Crystal & Symmetry & Theory & Result \\
\hline
Cu$_2$ZnSnSe$_2$S$_2$ & Fmm2, no. 42 & r2SCAN meta-GGA & mean on-site interatomic force constant (IFC) for Cu 62 N/m; mean on-site interatomic force constant (IFC) for Zn 94 N/m; mean on-site interatomic force constant (IFC) for Sn 186 N/m; mean on-site interatomic force constant (IFC) for Se 135 N/m; mean on-site interatomic force constant (IFC) for S 140 N/m \\
Zr$_2$N$_2$S & P$\bar{3}$m1, no. 164 & r2SCAN meta-GGA & mean on-site interatomic force constant (IFC) for Zr 285 N/m; mean on-site interatomic force constant (IFC) for N 250 N/m; mean on-site interatomic force constant (IFC) for S 108 N/m \\
Pd$_2$Ga$_2$Al & P$\bar{3}$m1, no. 164 & r2SCAN meta-GGA & mean on-site interatomic force constant (IFC) for Pd 133 N/m; mean on-site interatomic force constant (IFC) for Ga 98 N/m; mean on-site interatomic force constant (IFC) for Al 110 N/m \\
LaAuOSe & Cmme & r2SCAN meta-GGA & mean on-site interatomic force constant (IFC) for La 162 N/m; mean on-site interatomic force constant (IFC) for Au 100 N/m; mean on-site interatomic force constant (IFC) for O 124 N/m; mean on-site interatomic force constant (IFC) for Se 109 N/m \\